| crystal | space group | case | method | V/N [A^3/atom] |
|---|---|---|---|---|
| Au₂CuSn₃ | R-3c, #167 | at 1.5 GPa | PBEsol | 21 |
| TlPbI2Br | P21/m | - | MACE-MPA-0 (machine-learned potential) | 47 |
| ScInAlN3 | Imm2 | - | PBE | 11 |
| InGaS2 | P-6m2 | - | PBE+D3(BJ) | 24 |